{"formula": "the gas-phase ligand exchange WHF5 + BH3 → WH2F4 + BH2F", "xc": "transition-state theory with Eckart tunneling on CCSD(T)//ωB97X-D3(BJ) (ωB97X-V for some structures)", "remark": "not checked against measurements; overstated, as the saddle lies below the reactants; its basis overbinds saddles with such heavy atoms, so the barrier is probably too low", "log10 k at 100 °C (high-pressure limit, k in cm³ molecule⁻¹ s⁻¹)": -9.2, "log10 k at 200 °C (high-pressure limit, k in cm³ molecule⁻¹ s⁻¹)": -9.2, "log10 k at 300 °C (high-pressure limit, k in cm³ molecule⁻¹ s⁻¹)": -9.5, "log10 k at 400 °C (high-pressure limit, k in cm³ molecule⁻¹ s⁻¹)": -9.9}
{"formula": "protonolysis reaction In(CH3)3(g) + CH3CH2OH(g) → In(CH3CH2O)(CH3)2(g) + CH4(g)", "xc": "transition-state theory with Eckart tunneling on r2SCAN-D4//ωB97X-D3(BJ)", "remark": "the same calculation in ωB97M-V missed its lab check on rates", "log10 k at 100 °C (high-pressure limit, k in cm³ molecule⁻¹ s⁻¹)": -16.6, "log10 k at 200 °C (high-pressure limit, k in cm³ molecule⁻¹ s⁻¹)": -16.3, "log10 k at 300 °C (high-pressure limit, k in cm³ molecule⁻¹ s⁻¹)": -16.1, "log10 k at 400 °C (high-pressure limit, k in cm³ molecule⁻¹ s⁻¹)": -15.9}
{"formula": "gas-phase reaction WOCl4 + HN(CH3)2 → WO(N(CH3)2)Cl3 + HCl", "xc": "transition-state theory with Eckart tunneling on PW6B95-D3(BJ)//ωB97X-D3(BJ)", "remark": "the same calculation in ωB97M-V missed its lab check on rates", "log10 k at 100 °C (high-pressure limit, k in cm³ molecule⁻¹ s⁻¹)": -19.0, "log10 k at 200 °C (high-pressure limit, k in cm³ molecule⁻¹ s⁻¹)": -18.1, "log10 k at 300 °C (high-pressure limit, k in cm³ molecule⁻¹ s⁻¹)": -17.4, "log10 k at 400 °C (high-pressure limit, k in cm³ molecule⁻¹ s⁻¹)": -16.9}
{"formula": "the gas-phase protolysis TaCl5 + CH3CH2OH → Ta(CH3CH2O)Cl4 + HCl", "xc": "transition-state theory with Eckart tunneling on ωB97M-V//ωB97X-D3(BJ)", "remark": "this method missed its lab check on rates; overstated, as the saddle lies below the reactants", "log10 k at 100 °C (high-pressure limit, k in cm³ molecule⁻¹ s⁻¹)": -12.9, "log10 k at 200 °C (high-pressure limit, k in cm³ molecule⁻¹ s⁻¹)": -13.2, "log10 k at 300 °C (high-pressure limit, k in cm³ molecule⁻¹ s⁻¹)": -13.4, "log10 k at 400 °C (high-pressure limit, k in cm³ molecule⁻¹ s⁻¹)": -13.5}